Compound & Space group & Method & Offset of the lowest direct gap above the band gap calculated with DD-RSH-CAM [eV] \\
\hline
Sn$_3$S$_2$Br$_2$ & C2/m, no. 12 & DD-RSH-CAM with spin-orbit coupling & 0.31 \\